Simulation summary

At the GW (G0W0 from PBEsol) level, K2MgCl2I2 (I4/mmm) (at 0.5 GPa) shows a calculated smallest direct gap of 6.016 eV and a median energy of the optical transitions of 10.41 eV.
At the B1WC level, rhombohedral CaLa2O6Zr (R3, No. 146) shows a calculated smallest direct gap of 6.028 eV.